Computed values

Task: estimate the r2SCAN+rVV10 result for antipolar orthorhombic (Pbca) ZrO2 doped with 6.25 cat.% Gd, charge-compensated by oxygen vacancies on 1.56% of the O sites (epitaxially strained to the (111) plane of the polar phase at -3% biaxial strain, in its own lowest-energy orientation, single Zr30Gd2O63 SQS).
Answer: ECN(Gd) 6.8, mean bond length at Gd sites 2.288 Å, ECN(Zr) 6.7, mean bond length at Zr sites 2.126 Å, ECN(O) 3.4 and mean bond length at O sites 2.130 Å

Task: estimate the HSE06 ΔSCF on r2SCAN geometries result for the nearest metal to an H on metal at an O vacancy holding one H (charge +1) in InGaZnO4 quenched into the amorphous state at 3 K ps⁻¹ (remark: not checked against measurements; a learned potential made the glass; most sites include a lasting rearrangement of the glass).
Answer: Ga 2p ΔBE spread (1σ over the 9 selected sites that are Ga) 0.22 eV

Task: estimate the r2SCAN+rVV10 result for one Ar atom in hydrogenated amorphous silicon nitride (a-SiN:H, 20 at.% H, Si44N62H26 supercell) (transition state at the bottleneck of one cell, ring of 7 Si and 7 N atoms, centered 1.72 Å from the nearest atom of the unperturbed glass, shortest contact Ar–H 2.33 Å) (remark: the glass is a bond-switching model; bonds of the glass change).
Answer: Bader charge on Ar -0.06 e, Δr_max of the host atoms 1.25 Å and E_strain (glass) 1.35 eV

Q: What does optB86b-vdW on r2SCAN geometries give for Ru migration by the vacancy mechanism in Ta2C (space group P-3m1) (on Ta's site, paired with a vacancy of Ta) (remark: not checked against measurements; a structure wasn't relaxed in its final electronic state; activation energies built on it missed their lab check)?
A: The migration energy in the (001) plane is 2.78 eV, the upper limit on the migration energy for diffusion in all three dimensions is 3.38 eV and the highest saddle-point energy for solute jumps, relative to the most stable solute–vacancy pair is 2.78 eV.

Task: estimate the DFT-HSE06 result for interstitial C next to interstitial O in diamond cubic Si (space group Fd-3m) (net spin 1 μB at charge +1 and 0 μB at charge 0) (remark: such energies were too low in their lab check).
Answer: vertical transition energy for radiative electron capture, initial charge state +1 0.65 eV, vertical optical ionization energy, electron to the conduction band, initial charge state 0 0.86 eV, Eem for hole capture at q = 0 (vertical, if radiative) 0.28 eV and optical ionization energy (vertical) for hole detrapping from charge +1 0.49 eV

Q: What does scalar-relativistic r2SCAN give for an isolated pair of neutral Co and Zr atoms (lowest electronic state found, positive if the Zr end is positive)?
A: The μ(R = 0.25 Å) is 1.77 D, the μ(R = 0.3 Å) is 5.15 D, the μ(R = 0.35 Å) is 4.30 D, the μ(R = 0.4 Å) is 2.66 D, the μ(R = 0.45 Å) is 1.56 D and the μ(R = 0.5 Å) is 0.93 D.

Q: What does r2SCAN+rVV10//rev-vdW-DF2 give for the reaction AlH(CH3O)* → AlH* + CH3O* on Al-terminated Al3Ta(110) (remark: this method puts whole depositions too far uphill)?
A: The reaction energy for separately adsorbed reactants and products is 0.78 eV.

Task: estimate the B3LYP-D4/C-PCM with no outer waters result for Sn(C2O4)(OH)2²⁻ (aq) (distorted seesaw, singlet, ligand bound by 2 carboxyl O; ligand, in any protonation state: oxalate).
Answer: O–H bond length for the most positively charged H 0.970 Å, ZPE correction 128.7 kJ mol⁻¹ and coordination number of the Sn center 4

Q: What does ωB97M-V//ωB97X-D3(BJ) give for the gas-phase dissociation HfCp2F2⁺ → HfCp2F + F⁺ (remark: not checked against measurements)?
A: The ΔE_diss(0 K) is 15.32 eV.

Q: What does HISS give for C on O's site with added F near the interface of amorphous Al2O3 on amorphous InGaZnO4 (2.8 Å into the amorphous InGaZnO4 from interface 1) (remark: one site in one model; includes a wider rearrangement of the stack; an unsure charge correction; not checked against measurements)?
A: The reaction energy for defect passivation using F2 molecules as source or sink of atoms, Fermi level at the middle of the amorphous InGaZnO4 band gap (exothermic negative) is -3.19 eV and the ΔE_pass for HF → passivated defect + 1/2 H2, EF at midgap of a-InGaZnO4 (negative = exothermic) is -0.15 eV.

Q: What does LAK give for Al on Hf's site in a stack of monoclinic HfO2(010) between Mo(110) electrodes with 5.6 more O per nm² (10.6 Å from the electrode's outer plane at interface 2, in the monoclinic HfO2, at a site bonded to 7 O, 9.4×10¹³ per cm²) (remark: one site in one model; not checked against measurements)?
A: The defect formation energy, Fermi level at that of the electrode, fcc Al and hcp Hf references is 2.27 eV.

Task: estimate the DFT-r2SCAN result for an interstitial H atom (H_i) in alpha-CaF2 (lowest-energy state along the hop path) (remark: not checked against measurements).
Answer: algebraically smallest eigenvalue of Pij, the elastic dipole tensor, in the +1 charge state with EF at the valence-band edge (positive if the crystal expands) 1.2 eV, middle principal elastic dipole moment at charge +1, Fermi level at VBM (sign convention: positive expands the crystal) 2.0 eV and most positive principal value of the elastic dipole tensor for charge state +1, Fermi level pinned at the VBM (positive for an expansive defect) 7.6 eV

Task: estimate the PBE0-D3(BJ)//ωB97X-D3(BJ) result for the gas-phase dissociation GeH2Me → GeH2 + CH3 (remark: not checked against measurements).
Answer: bond dissociation energy D_0 2.23 eV

Q: What does r2SCAN+rVV10 on r2SCAN geometries give for one impact of a neutral 25 eV F atom on fluorinated m-HfO2(-111) (18.3 F/nm²) (incident along the normal, on a line that passes 1.14 Å from F 1.0 Å above the top and 1.30 Å from Hf 0.5 Å below the top, slab at 0 K) (remark: not checked against measurements; one trajectory, not a mean)?
A: The lasting energy change (of the relaxed slab holding the F and whatever left it, at rest, over the untouched slab and the free projectile) is -0.67 eV.

Q: What does rev-vdW-DF2 give for the reaction WO2Cl2(g) + 5 SiH3N(CH3)2(g) → WSi2(s) + 5 CH3NCH2(g) + SiCl2(g) + 2 SiO(g) + 10 H2(g) (remark: this method missed its lab check, putting depositions too far uphill)?
A: The ZPE-uncorrected reaction energy (electronic energies only) is 9.27 eV, the free energy change of the reaction at 200 °C, 1 bar of each gas is 0.77 eV, the free energy change of the reaction at 300 °C, 1 bar of each gas is -0.73 eV and the free energy change of the reaction at 400 °C, 1 bar of each gas is -2.25 eV.

Q: What does DFT-r2SCAN give for substitutional Mo on the Al site at the Σ3 (112)[1-10] symmetric tilt grain boundary of CsCl-type RhAl (replacing aluminum 1.3 Å from the grain-boundary plane, one solute atom for every 0.87 nm²) (remark: not checked against measurements)?
A: The E_seg relative to a substitutional site in bulk RhAl (negative if bound) is -0.64 eV.

Q: What does PBE0-D3(BJ)//ωB97X-D3(BJ) give for dissociative electron ionisation of an isolated NSi2H6 molecule into SiH3NSiH2⁺, atomic hydrogen and 2 outgoing electrons (parent molecule: disilylaminyl radical) (remark: not checked against measurements)?
A: The thermodynamic threshold (T = 0 K) is 10.49 eV.

Task: estimate the DFT-r2SCAN result for a N-on-O substitution (N_O) in ZnO (total magnetic moment 2 μB for q = +1 and 1 μB for q = 0) (remark: one charge is never the lowest (negative U); one charge would lose its carrier to a band; such energies were too low in their lab check).
Answer: vertical transition energy for radiative electron capture, initial charge state +1 1.07 eV and optical ionization energy (vertical) for hole detrapping from charge +1 0.19 eV

Q: What does DFT-HSE06 give for a Ca-on-In substitution (Ca_In) in bixbyite In2O3 (space group Ia-3) (charge +1, spin 1, on the In site with 6 O at a mean 2.18 Å, about Ci symmetry, nucleus: In with 6 O at 2.11 to 2.24 Å, 2.23 Å from the atom with the most spin, mean of 2 alike) (remark: a lower, rearranged state exists; the isotropic part lacks core polarization)?
A: The ¹¹⁵In isotropic hyperfine constant is -34.7 MHz and the axial component of the ¹¹⁵In hyperfine tensor, (A∥ − a_iso)/2 is -1.35 MHz.

Task: estimate the HSE06 on r2SCAN+rVV10 geometries result for La-substituted m-phase ZrO2 (P21/c) with a La cation fraction of 18.8% and a compensating O-vacancy fraction of 4.69% (σ = 0, single SQS configuration, Zr26La6O61) (remark: not checked against measurements).
Answer: calculated bandgap energy (counting any defect levels) 5.3 eV

Task: estimate the HSE06 ΔSCF on r2SCAN geometries result for a vacancy of Al next to interstitial H in α-Al2O3 (space group R-3c) (charge -2, atom: O with 1 H at 0.99 Å and 3 Al at 1.87 to 1.99 Å, 1.0 Å from the defect) (remark: such values missed their lab check).
Answer: ΔBE(O 1s) vs. defect-free bulk 0.82 eV

Task: estimate the ωB97X-D3(BJ) result for gaseous V(OH)3 (name: trihydroxovanadium).
Answer: min. V-O distance (centre to ligand) 1.782 Å, longest centre–ligand distance r_max(V–O) 1.802 Å, smallest angle between two V–O bonds at the same V atom 115 deg and maximum O–V–O valence angle 122 deg

Task: estimate the DFT-PBEsol result for zirconium-doped wurtzite AlN (6.25% of the cation sites) with 2.08% compensating cation vacancies (zero pressure, single Al44Zr3N48 SQS realization, uniform (no nucleation or domain walls) switching through the layered hexagonal structure) (remark: not checked against measurements).
Answer: polarization switching barrier 131.4 meV per formula unit, energy difference between the reversed and initial states at fixed dopant positions 0.2 meV per formula unit and ½ΔP on switching, c-axis component 124.2 μC/cm²

Q: What does HSE06 on r2SCAN+rVV10 geometries give for Hf-substituted perovskite SrTiO3 (1 Hf on Ti sites per 4 formula units) (epitaxial (001) film, -1% in-plane biaxial strain, P4 symmetry) (remark: not checked against measurements; functionals give different space groups; for one orientation of the dopants)?
A: The calculated bandgap energy is 3.6 eV.